When cyclo[C(CH₂CH₂)CH(O)CHCHCHCH]* → cyclo[C(CH₂CH)CH(O)CHCHCHCH]* + H* on Ru(101̄1) is calculated with harmonic transition-state theory on rev-vdW-DF2 (remark: this method missed its lab check on barriers), the base-10 logarithm of the forward reaction rate constant in s⁻¹ at 200 °C is 11.2, the base-10 logarithm of the forward reaction rate constant in s⁻¹ at 300 °C is 11.6, the base-10 logarithm of the forward reaction rate constant in s⁻¹ at 400 °C is 11.8 and the base-10 logarithm of the per-site reverse rate constant in s⁻¹ at 300 °C and unit coverages is 7.4.

When the surface reaction BHCl₂_ads → BCl₂_ads + H_ads on single-crystal Mo(111) is calculated with harmonic transition-state theory on r2SCAN+rVV10//rev-vdW-DF2 (remark: the same calculation in rev-vdW-DF2 missed its lab check on barriers; further bonds break past the saddle), the base-10 logarithm of the forward reaction rate constant in s⁻¹ at 200 °C is 6.3, the base-10 logarithm of the forward reaction rate constant in s⁻¹ at 300 °C is 7.4, the base-10 logarithm of the forward reaction rate constant in s⁻¹ at 400 °C is 8.2, the base-10 logarithm of the per-site reverse rate constant in s⁻¹ at 300 °C and unit coverages is 9.6 and the log10 of the reactive sticking coefficient at 300 °C is 0.0.